First-principles data

According to GGA-PBEsol, Ba2SH2 (No. 164) (under an applied pressure of 8 GPa) (remark: without LO-TO splitting) has an ω_max(Γ) of 862 1/cm.
According to PET-OMat-S (machine-learned potential), Cd3HgS2Te2 (P3m1) has a volume per atom of 31 A^3/atom.
At the GGA-PBEsol level, Zn7Se2S4Te (Cm) shows an isotropic aggregate V_P of 4.760 km s⁻¹, a transverse sound velocity v_t of the polycrystalline aggregate of 2.522 km s⁻¹ and an elastic-constant Debye temperature T_D of 303.2 K.
According to SCAN+rVV10, Ga2Al2Te3S3 (No. 8) has a formation energy per atom of -0.7 eV atom⁻¹.
At the DD-RSH-CAM level, InAlP2 (No. 156) (+1.5% biaxial strain parallel to (0001)) shows a theoretical band gap E_g of 2.2 eV. In the lab, Al0.5In0.5P (alloy, F-43m) shows a smallest direct gap of 2.61 eV (film, 6e+17 carriers per cm³, p-type cladding layer in laser structure, photoreflectance).
At the r²SCAN level, Co2NbSi2 (No. 69) shows a theoretical band gap E_g of 0.0 eV.
At the r2SCAN+SOC level, AgMgCuSe2 (No. 13) shows a formation energy per atom of -0.6 eV atom⁻¹.
At the SevenNet-0 (machine-learned potential) level, TiCoIrSn (No. 119) (remark: doubtful: it relaxed to a cell whose proportions differ from the given one's by over 8%) shows a K_0 of 177 GPa.